Simulation summary

## NiCr3(OH)6Cl2 (space group R-3m, no. 166)
HSE06 hybrid DFT results
maximum magnitude of the atomic-sphere moment μ(Cr): 3.16 μ_B
maximum magnitude of the atomic-sphere moment μ(Ni): 1.71 μ_B

## HfNb2Au6 (space group R-3m, no. 166)
r2SCAN meta-GGA results
K_0: 177 GPa

## Ba2PdPt3Al4 (space group P-4m2)
r2SCAN meta-GGA results
average Bader volume of Ba: 24.0 Å^3
average Bader volume of Pd: 24.8 Å^3
average Bader volume of Pt: 33.7 Å^3
average Bader volume of Al: 9.2 Å^3

## TaSeS (space group R3m, no. 160)
r2SCAN+rVV10 results
ρλ along the worst axis: 544 ×10⁻¹⁶ Ω m²
transport spin polarization P_t: 8 %

## MgAg2Au2Ga (space group Pmc21)
r2SCAN meta-GGA results
interband ε_2 at 0.5 eV: 116
interband ε_2 at 0.75 eV: 78
interband ε_2 at 1 eV: 48
interband ε_2 at 1.25 eV: 27
interband ε_2 at 1.5 eV: 20
interband ε_2 at 2 eV: 12

## VRh6Zn (space group P4/mmm)
r2SCAN meta-GGA results
Rh–Rh nearest-neighbor distance: 2.64 Å
shortest V–Rh distance: 2.64 Å
shortest Rh–Zn distance: 2.67 Å

## PdCu7 (space group Fm-3m)
r2SCAN meta-GGA results
ratio of absorption cross-section to particle volume for a small sphere suspended in water at wavelengths of 400 to 700 nm: 23 μm²/μm³
ratio of absorption cross-section to particle volume for a small sphere suspended in water at wavelengths of 700 to 1350 nm: 3.3 μm²/μm³

## Mn3Co (space group P4/mmm, no. 123)
r2SCAN meta-GGA results
Mn 3d projected DOS at the Fermi level (states/eV per Mn atom): 0.61
Co 3d projected DOS at the Fermi level (states/eV per Co atom): 0.22

## Ni2InGe (space group P2_1/m, no. 11)
r2SCAN meta-GGA results
remark: metallic, and in good metals electrons carry most of the heat
Pugh ratio (K/G): 2.54
longitudinal sound velocity v_L: 4.76 km s⁻¹
transverse speed of sound: 2.42 km s⁻¹
average sound velocity: 2.71 km s⁻¹
T_D: 326 K
κ_ph,min: 0.87 W m-1 K-1

## HoCrBr6 (space group C2, no. 5)
r2SCAN+U+rVV10 shifted to the HSE06 gap results
refractive index at 589 nm approximately along c*: 2.05
n (λ = 589 nm, E at 5° to a): 2.10
refractive index along the b axis at 589 nm: 2.10

## KScO2 (space group P6_3/mmc, no. 194)
r2SCAN meta-GGA results
energy offset between the first and second valence bands: 0.00 eV

## K2Mg2S3 (space group C2/c)
r2SCAN+rVV10 results
formation energy from the elements: -1.57 eV/atom

## Sr6RhBi2 (space group P-62m, no. 189)
r2SCAN+rVV10 results
free-carrier plasma frequency: 0.80 eV
root-mean-square Fermi velocity: 1.33 ×10⁵ m/s
figure of merit ρ_0λ: 128 ×10⁻¹⁶ Ω m²
lowest free-carrier plasma energy: 0.51 eV
maximum Drude plasma frequency: 1.19 eV
best-axis ρλ: 72.2 ×10⁻¹⁶ Ω m²

## ScCu4Au (space group F-43m, no. 216)
r2SCAN meta-GGA results
Cu–Cu nearest-neighbor distance: 2.44 Å
shortest Cu–Au distance: 2.86 Å
shortest Sc–Cu distance: 2.86 Å

## ErCoGe2 (space group Cmcm, no. 63)
r2SCAN meta-GGA results
ratio of absorption cross-section to particle volume for a small sphere suspended in water at wavelengths of 400 to 700 nm: 15 μm²/μm³
ratio of absorption cross-section to particle volume for a small sphere suspended in water at wavelengths of 700 to 1350 nm: 8.1 μm²/μm³

## SrAuZn (space group Pnma, no. 62)
r2SCAN meta-GGA results
unscreened free-electron (Drude) plasma energy: 4.56 eV
minimum unscreened ħω_p over polarizations: 3.35 eV
energy of the lowest-lying plasmon: 8.36 eV
plasmonic figure of merit −ε′/ε″ at 633 nm: 0.14
solar absorptance of an opaque sample: 36 %
visible light transmittance of a 10 nm film: 28 %

## La2RuN3 (space group Immm, no. 71)
r2SCAN meta-GGA results
normalized volume derivative of the magnetic moment, (V/M)(dM/dV): 0.98
K: 153 GPa

## NbVMn2 (space group Fm-3m, no. 225)
r2SCAN meta-GGA results
Nb 4d projected DOS at the Fermi level (states/eV per Nb atom): 0.54
V 3d projected DOS at the Fermi level (states/eV per V atom): 0.37
Mn 3d projected DOS at the Fermi level (states/eV per Mn atom): 0.51

## Y5SiBi2 (space group Pnma, no. 62)
r2SCAN+rVV10 results
average Bader volume of Y: 19.8 Å^3
average Bader volume of Si: 37.2 Å^3
average Bader volume of Bi: 42.8 Å^3

## SrGa4S7 (space group Pmn21)
r2SCAN meta-GGA results
E_hull: 37 meV atom⁻¹
cohesive energy: 3.92 eV/atom
D_calc: 3.52 g/cm^3

## ScRuPdAl (space group F-43m)
r2SCAN meta-GGA results
Al 3p electron count per atom (filled states): 2.2
Al 3p-band center vs. E_F (occupied states): -3.48 eV

## ScHfV2O6 (space group P1)
r2SCAN+U results
K_0: 190 GPa

## K2Cu3(SeO3)4 (space group P-1, no. 2)
r2SCAN meta-GGA results
shortest Se–O distance: 1.65 Å
shortest Cu–O distance: 1.92 Å
shortest K–O distance: 2.74 Å

## CsK2Sn2Br7 (space group Imm2)
r2SCAN+rVV10 results
EFG tensor eigenvalue V_zz for Cs: -1.53 ×10²¹ V/m²
Cs quadrupolar asymmetry parameter η_Q: 0.77
unsigned quadrupole coupling constant (QCC) of Cs: 0.127 MHz
highest Cs NQR frequency: 0.025 MHz
EFG tensor eigenvalue V_zz for K: 1.61 ×10²¹ V/m²
K quadrupolar asymmetry parameter η_Q: 0.82